DFT results

compound & space group & case & theory & remark & result \\
\hline
TaSi2 & P6222 & free-standing 0.78 nm thick (10-10) film, 11 atomic layers, both faces Si-terminated and cut 0.66 Å above the next Si layer & RPBE on rescaled r2SCAN geometries & - & Fermi-level DOS per atom 0.437 states/(eV atom) \\
bixbyite In$_{2}$O$_{3}$ & - & carbon at the oxygen position, charge +3, spin 1/2, about C1 symmetry, nucleus: In with 5 O at 2.09 to 2.18 Å, 4.19 Å from the atom with the most spin & HSE06 & this charge is never the stable one & C$_{Q}$(¹¹⁵In) 322 MHz; η$_{EFG}$ 0.17; integrated spin magnetization in the atom's Voronoi volume 0.017 electrons; atomic s spin population ρ$_{s}$ (PAW sphere) 0.002 electrons; p-projected spin magnetization within the atom's PAW sphere 0.001 electrons; N$_{d}$↑ − N$_{d}$↓ in the atom's PAW sphere 0.001 electrons \\
ZrSiO4 & I41/amd & N migration by the interstitial mechanism, path: the lowest for long-range travel, charge -3 & HSE06 & a rival form or path lies close; not checked against measurements & lowest eigenvalue of the saddle-point elastic dipole tensor relative to the orientation-averaged ground state (positive for lattice expansion) -11.4 eV; intermediate principal value of the saddle-point elastic dipole tensor relative to the orientation-averaged ground state (positive = expansive) -8.0 eV; largest principal value of the saddle-point elastic dipole tensor relative to the orientationally averaged ground-state dipole tensor (positive for lattice expansion) 0.1 eV \\
a rearranged form of fluorinated hexagonal La2O3(0001), with F, after adsorbing 1.7 HF per nm² & - & 1.20 nm² cell & RPBE//r2SCAN+rVV10 & a rebuilt layer, which a real surface needn't reach & change in vacuum level on surface modification, aligned to the potential in the slab interior 0.06 eV \\
MgO & - & pair made of a magnesium vacancy and gallium at the magnesium position, charge +1, spin 1, about C2v symmetry, nucleus: Mg with 6 O at 2.06 to 2.14 Å, 2.14 Å from the atom with the most spin, mean of 4 alike & PBEsol on HSE06 geometries & - & C$_{Q}$(²⁵Mg) 0.44 MHz; integrated spin magnetization in the atom's Voronoi volume -0.003 electrons \\
amorphous phase of In-Ga-Zn-O with 1:4:1 cation stoichiometry & - & Zn atom (bonded to 3 O at 1.91 to 1.93 Å), quenched sample no. 4, free of defects & HSE06 on r2SCAN geometries & such values missed their lab check; a learned potential made the glass & nuclear quadrupole coupling constant C_Q of ⁶⁷Zn 48.0 MHz \\
amorphous Al2O3 on amorphous InGaZnO4 & - & O vacancy with 2 N in place of 2 O beside it (charge +2; 0.8 Å into the amorphous InGaZnO4 from the interface; nearest its centre are N at 1.4 Å, In at 1.6 Å and O at 1.8 Å) in a stack & PBEsol on HSE06 geometries & atoms' shifts narrowly missed their lab check; one small model of the interface; includes a wider rearrangement of the stack & initial-state In 3d BE with the defect minus that without it, for one atom 1.6 Å from the defect center 0.27 eV; initial-state O 1s BE with the defect minus that without it, for one atom 1.8 Å from the defect center 2.48 eV; initial-state In 3d BE with the defect minus that without it, for one atom 2.2 Å from the defect center 0.43 eV; initial-state Al 2p BE with the defect minus that without it, for one atom 2.6 Å from the defect center 0.77 eV; initial-state O 1s BE with the defect minus that without it, for one atom 2.8 Å from the defect center 0.33 eV; initial-state Ga 2p BE with the defect minus that without it, for one atom 3.0 Å from the defect center 0.93 eV \\
(2×1)-reconstructed Si(100) surface with one Si–OH and one Si–H per dimer, all Si–OH on the same side of the row & - & C atom (in C9H24HfN3; bonded to 3 H and N; one of 3 alike) of the adsorbed product of the step O-H* + Hf(NEtMe)4 → O-Hf(NEtMe)3* + HNEtMe, surface concentration Γ = 0.85 nm⁻² & PBEsol ΔSCF on r2SCAN+rVV10 geometries & not checked against measurements; the surface is metastable, as it has a lower form; the product may have lower forms & C 1s core-level shift (CLS) vs. C bonded to 3 H and N in gas-phase TEMAH, averaged over 4 such atoms -0.32 eV \\